Compound; Space group; Case; Theory; Remark; Result
Hf₂S₂Se₄Ti; P1̄, no. 2; -; r²SCAN+D3(BJ); -; calculated band gap 0.46 eV
Hf₂RuZn; P4/mmm, no. 123; -; LDA; -; energy of formation -0.49 eV/atom
ordered CdS₀.₂₅Se₀.₇₅; Pm, no. 6; -0.8% biaxial strain in the (001) plane; PBEsol; -; lowest optical phonon at the zone centre (negative if imaginary) 32.22 cm⁻¹
Bi₂OS₂; P4/nmm, no. 129; +6.75% shear strain between [001] and [100]; r²SCAN+D3(BJ); without LO-TO splitting; top optical phonon 486 cm-1
LiFeI4; I-4; -; r2SCAN; not the ground state; calculated band gap 1.16 eV
Hf₂S₅SeTi; Cm, no. 8; +3% uniaxial strain along [100]; RS-DDH; -; calculated band gap 1.08 eV
ordered Ga₀.₅Al₀.₅As₀.₅Sb₀.₅; R3m, no. 160; +4.5% shear strain between [11-20] and [0001]; r2SCAN; -; lowest optical phonon at the zone centre (negative if imaginary) 41.40 cm⁻¹
Cu₃S₄Sc; Cmmm, no. 65; -; PET-OMat-S (machine-learned potential); -; energy of formation -0.59 eV/atom